Simulation summary

Calculations on the gas-phase proton-transfer reaction TaF5 + HCOOH → Ta(HCOO)F4 + HF with transition-state theory with Eckart tunneling on ωB97M-V//ωB97X-D3(BJ) (remark: this method missed its lab check on rates; overstated, as the saddle lies below the reactants) yield a log10 of the reaction probability per collision (100 °C, high-pressure limit) of -4.1, a log10 of the reaction probability per collision (200 °C, high-pressure limit) of -4.4, a log10 of the reaction probability per collision (300 °C, high-pressure limit) of -4.5 and a log10 of the reaction probability per collision (400 °C, high-pressure limit) of -4.6.